Computed values

| Compound | Method | Remark | log10 of the first-order rate coefficient at the high-pressure limit, in s⁻¹, at 200 °C | log10 of the first-order rate coefficient at the high-pressure limit, in s⁻¹, at 300 °C | log10 of the first-order rate coefficient at the high-pressure limit, in s⁻¹, at 400 °C |
|---|---|---|---|---|---|
| gas-phase reaction PH2(OH) → PH + H2O | transition-state theory on CCSD(T)//PBE0-D3(BJ) | not checked against measurements; the products need a change of spin | -16.8 | -11.4 | -7.7 |